First-principles data

AgZn$_2$BS$_4$ (I$\bar{4}$, #82) by DFT-HSE06 → computed E$_g$^dir 2.84 eV
LiAuF$_6$ (R$\bar{3}$, #148) by DFT-r2SCAN → r²SCAN percentage of the remaining modes' thermal expansion offset at room temperature by modes that stiffen with increasing volume 0.0 %